In<sub>2</sub>IrMg<sub>3</sub>La<sub>3</sub> (space group P-62m) by r2SCAN (remark: metallic, and in good metals electrons carry most of the heat) → K/μ 1.99, speed of sound (longitudinal) 3.67 km s⁻¹, transverse elastic wave velocity v<sub>t</sub> 2.01 km s⁻¹, average elastic wave velocity v<sub>m</sub> 2.24 km s⁻¹, Debye temperature θ<sub>D</sub> 223 K, κ<sub>L</sub>,min 0.48 W m⁻¹ K⁻¹